Relaxed structures from a DFT study of these cases:
- N on Si's site with added H near the interface of pseudomorphic Si0.75Ge0.25 on Si(001)
- N on Si's site near the interface of pseudomorphic Si0.75Ge0.25 on Si(001)

They can include metastable forms and reference structures, such as a clean host or a free molecule. Learned potentials proposed many of the starting structures, and made any amorphous part.

A periodic cell (Ge30HNSi209, charge +1, net moment 1 μB), relaxed in r2SCAN:
241
Lattice="12.174 0 0 0 12.174 0 0 0 32.9198" pbc="T T T"
Si 7.928 0.601 0.695
Si 11.575 1.858 0.698
Si 3.049 3.036 0.715
Si 6.691 4.289 0.694
Ge 10.355 5.48 0.719
Si 1.842 6.693 0.715
Si 5.479 7.93 0.711
Ge 9.131 9.139 0.719
Ge 0.639 10.315 0.695
Si 4.28 11.569 0.719
Ge 0.029 0.032 2.094
Si 3.674 1.22 2.086
Ge 7.325 2.447 2.088
Si 10.985 3.639 2.11
Si 2.423 4.857 2.065
Si 6.121 6.114 2.059
Si 9.767 7.316 2.124
Si 1.25 8.492 2.116
Si 4.873 9.746 2.094
Si 8.493 10.983 2.099
Ge 4.266 5.504 3.442
Si 7.928 6.715 3.441
Si 1.88 0.615 3.474
Si 5.486 1.802 3.468
Si 9.18 3.033 3.48
Si 0.622 4.281 3.464
Si 11.6 7.903 3.48
Si 3.06 9.151 3.481
Si 6.687 10.361 3.468
Ge 10.331 11.572 3.511
Si 3.634 7.327 4.845
Si 7.319 8.525 4.794
Si 11.011 9.716 4.845
Si 2.493 10.993 4.848
Si 6.106 0.01 4.852
Si 9.741 1.252 4.902
Ge 1.232 2.442 4.872
Ge 4.889 3.634 4.88
Ge 8.553 4.883 4.856
Si 0.028 6.087 4.858
Si 7.905 0.651 6.231
Si 10.406 5.471 6.247
Si 1.847 6.69 6.229
Ge 5.503 7.895 6.207
Ge 9.162 9.091 6.201
Si 4.287 11.642 6.233
Si 11.561 1.829 6.274
Si 3.053 3.055 6.288
Si 6.727 4.261 6.265
Ge 0.661 10.366 6.254
Si 7.319 2.451 7.632
Si 10.989 3.661 7.634
Si 2.447 4.882 7.621
Si 6.108 6.065 7.625
Si 9.761 7.262 7.61
Si 1.267 8.491 7.619
Ge 4.905 9.793 7.608
Ge 8.572 10.987 7.612
Si 0.03 0.037 7.654
Si 3.693 1.265 7.662
Si 1.867 0.628 9.005
Si 5.516 1.911 9.046
Si 9.156 3.028 8.982
Si 0.641 4.264 9.003
Si 4.283 5.448 8.977
Si 7.94 6.67 8.96
Ge 11.586 7.923 9.004
Si 6.731 10.393 8.989
Si 10.398 11.591 9.029
Ge 3.079 9.119 9.059
Si 8.535 4.853 10.325
Ge 7.34 8.542 10.35
Ge 6.131 0.041 10.391
Si 9.747 1.23 10.375
Si 1.279 2.453 10.366
Si 0.065 6.082 10.374
Si 10.979 9.774 10.403
Si 2.406 10.973 10.387
Si 4.896 3.736 10.459
Ge 3.74 7.204 10.483
Ge 11.608 1.808 11.748
Ge 10.358 5.53 11.726
Si 7.936 0.72 11.788
Si 3.069 3.032 11.778
Si 6.737 4.469 11.813
Si 1.833 6.653 11.808
Si 9.152 9.211 11.767
Si 0.624 10.343 11.772
Ge 4.263 11.5 11.772
Si 5.66 7.72 11.857
H 7.597 6.555 12.049
N 6.786 6.288 12.626
Si 9.738 7.379 13.129
Si 1.25 8.516 13.119
Si 8.519 11.03 13.145
Si 3.634 1.19 13.151
Si 7.29 2.57 13.157
Ge 10.956 3.669 13.172
Si 2.441 4.836 13.161
Ge 4.926 9.595 13.213
Si 0.015 12.137 13.161
Si 7.815 6.673 14.316
Si 1.83 0.565 14.518
Ge 5.465 1.84 14.534
Si 9.1 3.068 14.539
Si 0.635 4.249 14.54
Ge 11.575 7.953 14.525
Si 6.734 10.376 14.545
Si 10.352 11.563 14.51
Si 4.149 5.443 14.629
Si 3.016 9.086 14.56
Si 8.415 4.897 15.815
Si 7.241 8.469 15.807
Ge 9.707 1.213 15.91
Ge 1.216 2.403 15.918
Si 4.838 3.659 15.946
Ge 12.168 6.064 15.93
Si 3.609 7.289 15.937
Si 10.926 9.771 15.915
Si 2.422 10.932 15.897
Si 6.07 12.157 15.921
Si 10.251 5.487 17.233
Si 9.087 9.075 17.212
Si 7.866 0.588 17.297
Si 11.539 1.823 17.309
Si 3.038 3.038 17.32
Si 6.668 4.268 17.27
Si 1.813 6.693 17.334
Si 5.456 7.907 17.254
Si 0.589 10.353 17.271
Si 4.236 11.552 17.268
Si 7.283 2.436 18.634
Si 10.9 3.666 18.616
Si 6.067 6.091 18.634
Si 9.708 7.299 18.626
Si 4.854 9.73 18.629
Si 8.484 10.91 18.608
Si 12.155 12.166 18.648
Si 3.641 1.198 18.651
Si 2.418 4.862 18.669
Si 1.192 8.535 18.653
Si 1.806 0.603 20.007
Si 5.463 1.823 20.004
Si 9.103 3.036 20.001
Si 0.563 4.266 19.991
Si 4.25 5.479 20.011
Si 7.89 6.695 19.999
Si 11.536 7.908 19.996
Si 3.029 9.131 20.001
Si 6.674 10.334 19.998
Si 10.316 11.534 19.979
Si 9.717 1.198 21.345
Si 1.187 2.437 21.352
Si 4.856 3.649 21.367
Si 8.502 4.866 21.36
Si 12.151 6.088 21.362
Si 3.636 7.306 21.366
Si 7.285 8.516 21.367
Si 10.932 9.73 21.363
Si 2.423 10.954 21.367
Si 6.078 12.168 21.359
Si 7.9 0.601 22.723
Si 11.542 1.813 22.713
Si 3.019 3.046 22.715
Si 6.682 4.257 22.727
Si 10.329 5.475 22.723
Si 1.808 6.695 22.721
Si 5.462 7.911 22.729
Si 9.112 9.125 22.729
Si 0.592 10.341 22.72
Si 4.25 11.566 22.723
Si 3.638 1.221 24.078
Si 7.296 2.43 24.084
Si 10.942 3.644 24.079
Si 2.42 4.87 24.083
Si 6.075 6.085 24.088
Si 9.727 7.3 24.088
Si 1.204 8.52 24.085
Si 4.86 9.741 24.087
Si 8.511 10.954 24.09
Si 12.161 12.17 24.082
Si 1.815 0.609 25.442
Si 5.467 1.825 25.441
Si 9.121 3.039 25.447
Si 0.596 4.258 25.442
Si 4.249 5.476 25.445
Si 7.903 6.692 25.45
Si 11.554 7.91 25.448
Si 3.033 9.132 25.444
Si 6.686 10.347 25.45
Si 10.34 11.564 25.449
Si 6.079 0.002 26.807
Si 9.736 1.218 26.812
Si 1.213 2.437 26.807
Si 4.864 3.651 26.805
Si 8.515 4.865 26.81
Si 12.167 6.084 26.808
Si 3.646 7.306 26.803
Si 7.301 8.521 26.809
Si 10.952 9.739 26.81
Si 2.43 10.96 26.805
Si 7.906 0.609 28.169
Si 11.565 1.83 28.173
Si 3.042 3.045 28.168
Si 6.689 4.257 28.171
Si 10.342 5.474 28.17
Si 1.823 6.697 28.166
Si 5.475 7.91 28.164
Si 9.127 9.132 28.172
Si 0.608 10.35 28.168
Si 4.255 11.568 28.17
Si 0.007 0.003 29.53
Si 3.655 1.223 29.535
Si 7.301 2.433 29.535
Si 10.959 3.655 29.541
Si 2.439 4.875 29.529
Si 6.081 6.086 29.529
Si 9.736 7.302 29.528
Si 1.223 8.526 29.529
Si 4.874 9.738 29.523
Si 8.522 10.962 29.533
Si 1.832 0.612 30.896
Si 5.479 1.828 30.904
Si 9.129 3.042 30.896
Si 0.621 4.268 30.895
Si 4.26 5.482 30.9
Si 7.906 6.698 30.887
Si 11.567 7.911 30.881
Si 3.057 9.128 30.89
Si 6.695 10.351 30.89
Si 10.355 11.576 30.888
Si 8.505 4.87 32.243
Si 7.284 8.52 32.246
Si 10.961 9.74 32.225
Si 2.481 10.964 32.244
Si 6.097 -0.001 32.264
Si 9.752 1.222 32.264
Si 1.229 2.442 32.258
Si 4.866 3.657 32.267
Si 0.029 6.103 32.251
Si 3.659 7.309 32.269

A periodic cell (Ge30HNSi209, charge +1, net moment 1 μB), relaxed in r2SCAN:
241
Lattice="12.174 0 0 0 12.174 0 0 0 32.9198" pbc="T T T"
Si 7.927 0.583 0.694
Si 11.571 1.843 0.694
Si 3.048 3.016 0.71
Si 6.688 4.27 0.692
Ge 10.351 5.461 0.718
Si 1.837 6.67 0.705
Si 5.478 7.91 0.705
Ge 9.131 9.12 0.714
Ge 0.638 10.297 0.689
Si 4.279 11.55 0.713
Ge 0.028 0.014 2.086
Si 3.672 1.197 2.081
Ge 7.319 2.426 2.087
Si 10.978 3.619 2.111
Si 2.42 4.835 2.056
Si 6.117 6.093 2.055
Si 9.764 7.296 2.122
Si 1.241 8.466 2.103
Si 4.868 9.722 2.085
Si 8.493 10.96 2.095
Ge 4.261 5.476 3.436
Si 7.926 6.688 3.436
Si 1.879 0.59 3.468
Si 5.481 1.775 3.466
Si 9.173 3.005 3.483
Si 0.622 4.256 3.457
Si 11.599 7.877 3.478
Si 3.052 9.113 3.462
Si 6.684 10.332 3.458
Ge 10.336 11.543 3.504
Si 3.626 7.296 4.838
Si 7.313 8.497 4.786
Si 11.015 9.689 4.846
Si 2.475 10.945 4.821
Si 6.099 12.147 4.842
Si 9.742 1.214 4.898
Ge 1.234 2.417 4.866
Ge 4.878 3.605 4.877
Ge 8.546 4.857 4.855
Si 0.036 6.061 4.852
Si 7.9 0.608 6.222
Si 10.417 5.428 6.233
Si 1.849 6.66 6.236
Ge 5.499 7.857 6.196
Ge 9.159 9.059 6.191
Si 4.265 11.581 6.196
Si 11.566 1.793 6.262
Si 3.046 3.031 6.295
Si 6.718 4.223 6.26
Ge 0.667 10.328 6.263
Si 3.66 1.186 7.61
Si 7.317 2.407 7.614
Si 10.995 3.618 7.622
Si 2.446 4.863 7.643
Si 6.082 6.027 7.618
Si 9.786 7.23 7.583
Si 1.28 8.456 7.638
Ge 4.877 9.743 7.593
Ge 8.573 10.942 7.621
Si 0.027 0.005 7.65
Si 7.964 6.567 8.905
Si 1.854 0.607 9.007
Si 5.485 1.8 8.956
Si 9.16 2.988 8.96
Si 0.625 4.245 9.013
Si 4.287 5.412 9.015
Ge 11.589 7.893 9.011
Si 6.681 10.367 8.984
Si 10.4 11.562 9.032
Ge 3.091 9.084 9.098
Ge 7.617 8.544 10.179
Si 8.533 4.794 10.319
Ge 6.128 0.013 10.398
Si 9.754 1.202 10.371
Si 1.276 2.441 10.377
Si 4.872 3.581 10.352
Si 0.018 6.053 10.399
Si 11.008 9.756 10.407
Si 2.401 10.961 10.395
Ge 3.736 7.167 10.554
H 6.644 7.787 11.457
Si 6.736 4.128 11.617
Ge 10.303 5.498 11.742
Si 7.968 0.624 11.781
Ge 11.604 1.801 11.754
Si 3.073 3.05 11.773
Si 1.785 6.651 11.818
Si 9.21 9.178 11.809
Si 0.628 10.339 11.793
Ge 4.235 11.552 11.775
Si 5.361 7.575 12.35
Si 7.346 2.456 13.116
Si 9.489 7.27 13.135
Si 1.16 8.495 13.148
Si 3.628 1.231 13.162
Ge 11.007 3.679 13.185
Si 2.584 4.909 13.167
Si 8.506 10.975 13.162
Si 0.005 12.138 13.171
Ge 4.841 9.711 13.262
N 5.864 6.466 13.643
Si 7.511 6.718 14.447
Si 1.821 0.592 14.523
Ge 5.491 1.867 14.52
Si 9.106 3.106 14.525
Si 0.724 4.299 14.524
Si 4.459 5.662 14.504
Ge 11.41 7.917 14.505
Si 10.334 11.57 14.521
Si 2.936 9.118 14.597
Si 6.707 10.39 14.587
Si 8.388 4.936 15.819
Si 6.071 0.025 15.936
Ge 9.701 1.248 15.905
Ge 1.225 2.442 15.915
Si 4.909 3.76 15.868
Ge 12.155 6.083 15.918
Si 3.619 7.327 15.946
Si 7.257 8.544 15.923
Si 10.903 9.776 15.921
Si 2.395 10.973 15.924
Si 3.083 3.118 17.25
Si 10.242 5.502 17.224
Si 7.871 0.62 17.31
Si 11.541 1.855 17.301
Si 6.683 4.285 17.296
Si 1.812 6.722 17.314
Si 5.439 7.963 17.301
Si 9.096 9.138 17.278
Si 0.567 10.372 17.277
Si 4.233 11.586 17.273
Si 12.145 0.023 18.646
Si 3.653 1.266 18.614
Si 10.892 3.689 18.616
Si 6.063 6.12 18.643
Si 9.713 7.317 18.632
Si 1.195 8.556 18.648
Si 8.49 10.963 18.649
Si 7.284 2.456 18.656
Si 2.418 4.891 18.65
Si 4.84 9.78 18.663
Si 1.815 0.645 19.978
Si 5.46 1.846 20.01
Si 9.107 3.059 20.012
Si 0.566 4.286 19.977
Si 4.244 5.502 20.01
Si 7.892 6.716 20.005
Si 11.542 7.925 19.996
Si 3.017 9.161 20.014
Si 6.672 10.368 20.019
Si 10.323 11.576 20.005
Si 1.186 2.459 21.345
Si 6.07 0.022 21.373
Si 9.719 1.229 21.367
Si 4.85 3.673 21.368
Si 8.501 4.888 21.366
Si 12.157 6.104 21.359
Si 3.634 7.328 21.367
Si 7.286 8.538 21.372
Si 10.936 9.751 21.362
Si 2.418 10.995 21.359
Si 7.898 0.622 22.732
Si 11.549 1.836 22.721
Si 3.016 3.062 22.714
Si 6.679 4.274 22.729
Si 10.334 5.491 22.722
Si 1.809 6.71 22.723
Si 5.462 7.926 22.729
Si 9.116 9.142 22.729
Si 0.593 10.367 22.717
Si 4.244 11.583 22.728
Si 12.159 0.012 24.085
Si 3.632 1.236 24.081
Si 7.292 2.447 24.089
Si 10.944 3.663 24.083
Si 2.419 4.883 24.084
Si 6.074 6.099 24.089
Si 9.729 7.314 24.087
Si 1.205 8.539 24.08
Si 4.856 9.754 24.086
Si 8.51 10.968 24.09
Si 1.814 0.618 25.446
Si 5.464 1.834 25.443
Si 9.121 3.049 25.447
Si 0.597 4.268 25.446
Si 4.249 5.483 25.445
Si 7.905 6.7 25.447
Si 11.557 7.922 25.445
Si 3.032 9.139 25.444
Si 6.684 10.354 25.448
Si 10.338 11.573 25.45
Si 6.076 0.007 26.806
Si 9.732 1.224 26.812
Si 1.21 2.443 26.809
Si 4.862 3.657 26.806
Si 8.514 4.872 26.809
Si 12.166 6.094 26.808
Si 3.644 7.31 26.803
Si 7.299 8.526 26.806
Si 10.95 9.745 26.809
Si 2.428 10.965 26.806
Si 7.904 0.609 28.167
Si 11.562 1.83 28.172
Si 3.041 3.044 28.169
Si 6.689 4.257 28.169
Si 10.342 5.476 28.168
Si 1.823 6.698 28.166
Si 5.475 7.909 28.162
Si 9.126 9.132 28.169
Si 0.607 10.349 28.167
Si 4.254 11.566 28.169
Si 0.004 0 29.528
Si 3.652 1.219 29.534
Si 7.298 2.431 29.533
Si 10.955 3.652 29.537
Si 2.436 4.871 29.527
Si 6.079 6.082 29.527
Si 9.733 7.3 29.526
Si 1.22 8.523 29.528
Si 4.872 9.734 29.521
Si 8.52 10.959 29.53
Si 1.83 0.603 30.894
Si 5.479 1.818 30.902
Si 9.127 3.033 30.893
Si 0.618 4.257 30.891
Si 4.259 5.472 30.897
Si 7.905 6.689 30.884
Si 11.565 7.901 30.878
Si 3.056 9.118 30.887
Si 6.694 10.342 30.887
Si 10.353 11.567 30.886
Si 8.501 4.858 32.241
Si 0.023 6.088 32.246
Si 7.282 8.507 32.242
Si 10.959 9.728 32.221
Si 2.479 10.952 32.239
Si 9.748 1.211 32.261
Si 1.225 2.43 32.255
Si 4.863 3.644 32.263
Si 3.655 7.296 32.264
Si 6.096 12.161 32.261

A periodic cell (Ge30HNSi209, charge +2), relaxed in r2SCAN:
241
Lattice="12.174 0 0 0 12.174 0 0 0 32.9198" pbc="T T T"
Si 7.927 0.603 0.693
Si 11.572 1.86 0.695
Si 3.046 3.038 0.714
Si 6.688 4.291 0.692
Ge 10.353 5.482 0.716
Si 1.841 6.695 0.714
Si 5.48 7.933 0.709
Ge 9.132 9.142 0.717
Ge 0.639 10.317 0.694
Si 4.28 11.571 0.718
Ge 0.026 0.033 2.093
Si 3.671 1.222 2.085
Ge 7.32 2.447 2.087
Si 10.98 3.641 2.11
Si 2.419 4.859 2.066
Si 6.119 6.115 2.059
Si 9.766 7.318 2.124
Si 1.249 8.495 2.116
Si 4.872 9.747 2.093
Si 8.492 10.985 2.098
Ge 4.263 5.504 3.44
Si 7.926 6.715 3.44
Si 1.877 0.616 3.474
Si 5.482 1.802 3.468
Si 9.176 3.032 3.478
Si 0.618 4.281 3.464
Si 11.599 7.903 3.479
Si 3.059 9.151 3.48
Si 6.686 10.361 3.468
Ge 10.329 11.573 3.511
Si 3.632 7.327 4.845
Si 7.317 8.525 4.795
Si 11.01 9.715 4.845
Si 2.491 10.993 4.847
Si 6.104 0.01 4.851
Si 9.737 1.252 4.902
Ge 1.228 2.441 4.872
Ge 4.884 3.634 4.88
Ge 8.548 4.882 4.855
Si 0.023 6.087 4.859
Si 7.903 0.649 6.231
Si 10.4 5.469 6.247
Si 1.843 6.688 6.228
Ge 5.5 7.893 6.207
Ge 9.159 9.089 6.202
Si 4.284 11.641 6.232
Si 11.558 1.827 6.274
Si 3.05 3.053 6.287
Si 6.724 4.258 6.263
Ge 0.658 10.365 6.253
Si 7.316 2.449 7.63
Si 10.985 3.659 7.633
Si 2.442 4.88 7.618
Si 6.106 6.063 7.623
Si 9.756 7.261 7.612
Si 1.267 8.49 7.616
Ge 4.904 9.792 7.606
Ge 8.571 10.986 7.612
Si 0.027 0.034 7.653
Si 3.691 1.263 7.66
Si 1.866 0.623 9.001
Si 5.515 1.907 9.045
Si 9.155 3.024 8.981
Si 0.638 4.26 9.001
Si 4.279 5.444 8.973
Si 7.933 6.667 8.966
Ge 11.583 7.922 9.002
Si 6.729 10.391 8.988
Si 10.396 11.588 9.03
Ge 3.077 9.117 9.057
Si 8.53 4.845 10.325
Ge 6.13 0.039 10.391
Si 9.746 1.228 10.375
Si 1.277 2.447 10.36
Si 0.058 6.08 10.369
Ge 7.33 8.541 10.352
Si 10.976 9.768 10.402
Si 2.405 10.97 10.386
Si 4.893 3.734 10.454
Ge 3.738 7.2 10.477
Ge 11.611 1.802 11.746
Ge 10.35 5.53 11.726
Si 7.937 0.717 11.787
Si 3.07 3.018 11.771
Si 6.73 4.466 11.818
Si 1.825 6.655 11.802
Si 9.144 9.206 11.769
Si 0.621 10.339 11.769
Ge 4.264 11.492 11.77
Si 5.65 7.712 11.864
H 7.595 6.553 12.05
N 6.785 6.284 12.629
Si 3.638 1.183 13.148
Si 2.447 4.833 13.138
Si 9.733 7.376 13.134
Si 1.248 8.514 13.118
Si 8.52 11.027 13.145
Si 7.297 2.567 13.156
Ge 10.965 3.67 13.162
Ge 4.925 9.593 13.218
Si 0.017 12.132 13.159
Si 7.805 6.667 14.317
Si 1.835 0.558 14.514
Ge 5.472 1.83 14.53
Si 9.11 3.066 14.54
Si 0.642 4.248 14.548
Ge 11.572 7.953 14.524
Si 6.735 10.374 14.545
Si 10.354 11.559 14.509
Si 3.011 9.084 14.56
Si 4.103 5.425 14.655
Si 8.415 4.89 15.814
Si 7.238 8.467 15.807
Ge 9.713 1.21 15.908
Ge 1.224 2.396 15.912
Si 4.849 3.653 15.936
Ge 12.168 6.065 15.928
Si 3.607 7.287 15.936
Si 10.925 9.769 15.918
Si 2.423 10.929 15.899
Si 6.075 12.153 15.924
Si 10.247 5.486 17.236
Si 9.085 9.074 17.212
Si 7.871 0.587 17.297
Si 11.541 1.823 17.311
Si 3.033 3.038 17.323
Si 6.67 4.266 17.278
Si 1.802 6.689 17.346
Si 5.454 7.904 17.258
Si 0.589 10.352 17.272
Si 4.239 11.551 17.268
Si 7.289 2.432 18.637
Si 10.907 3.666 18.614
Si 6.067 6.09 18.636
Si 9.709 7.3 18.626
Si 4.854 9.73 18.632
Si 8.488 10.909 18.609
Si 12.161 12.166 18.648
Si 3.652 1.197 18.651
Si 2.423 4.861 18.672
Si 1.192 8.537 18.658
Si 1.81 0.608 20.007
Si 5.469 1.823 20.01
Si 9.108 3.037 20.004
Si 0.563 4.266 19.999
Si 4.253 5.479 20.018
Si 7.891 6.695 20.003
Si 11.534 7.908 20
Si 3.031 9.133 20.004
Si 6.676 10.335 19.998
Si 10.32 11.535 19.98
Si 9.724 1.197 21.346
Si 1.193 2.437 21.355
Si 4.859 3.649 21.37
Si 8.505 4.866 21.362
Si 12.153 6.09 21.365
Si 3.637 7.307 21.37
Si 7.287 8.517 21.369
Si 10.936 9.731 21.365
Si 2.43 10.957 21.368
Si 6.084 12.167 21.362
Si 7.904 0.603 22.724
Si 11.545 1.815 22.717
Si 3.023 3.048 22.721
Si 6.684 4.26 22.732
Si 10.329 5.476 22.728
Si 1.81 6.697 22.726
Si 5.464 7.913 22.731
Si 9.114 9.128 22.73
Si 0.596 10.346 22.719
Si 4.254 11.569 22.726
Si 3.643 1.223 24.081
Si 7.3 2.431 24.085
Si 10.944 3.645 24.081
Si 2.423 4.871 24.086
Si 6.078 6.087 24.09
Si 9.728 7.302 24.089
Si 1.208 8.524 24.086
Si 4.864 9.743 24.088
Si 8.516 10.957 24.091
Si 12.167 12.171 24.084
Si 1.818 0.613 25.444
Si 5.469 1.829 25.443
Si 9.122 3.043 25.449
Si 0.597 4.26 25.445
Si 4.251 5.48 25.447
Si 11.557 7.915 25.448
Si 3.036 9.135 25.445
Si 6.689 10.351 25.45
Si 10.343 11.568 25.45
Si 7.905 6.696 25.451
Si 6.082 0.005 26.807
Si 9.739 1.22 26.812
Si 1.215 2.438 26.808
Si 4.867 3.654 26.806
Si 8.516 4.868 26.81
Si 12.169 6.088 26.808
Si 3.648 7.309 26.804
Si 7.304 8.525 26.809
Si 10.956 9.742 26.81
Si 2.433 10.963 26.805
Si 7.908 0.613 28.168
Si 11.565 1.834 28.173
Si 3.043 3.049 28.168
Si 6.69 4.262 28.17
Si 10.343 5.479 28.169
Si 1.825 6.701 28.165
Si 5.478 7.914 28.163
Si 9.131 9.136 28.171
Si 0.611 10.354 28.167
Si 4.258 11.571 28.169
Si 0.009 0.006 29.528
Si 3.656 1.226 29.533
Si 7.301 2.436 29.533
Si 10.96 3.659 29.539
Si 2.439 4.878 29.528
Si 6.082 6.089 29.529
Si 9.737 7.306 29.527
Si 1.225 8.529 29.528
Si 4.876 9.741 29.522
Si 8.524 10.965 29.531
Si 1.833 0.616 30.894
Si 5.479 1.832 30.902
Si 9.128 3.046 30.893
Si 0.62 4.272 30.893
Si 4.26 5.485 30.898
Si 7.907 6.702 30.885
Si 11.57 7.914 30.879
Si 3.059 9.131 30.888
Si 6.697 10.355 30.888
Si 10.356 11.579 30.886
Si 8.503 4.872 32.242
Si 7.285 8.523 32.246
Si 10.962 9.743 32.224
Si 2.481 10.967 32.242
Si 6.096 0.002 32.261
Si 9.75 1.225 32.261
Si 1.227 2.444 32.257
Si 4.864 3.659 32.265
Si 0.028 6.106 32.251
Si 3.659 7.311 32.269
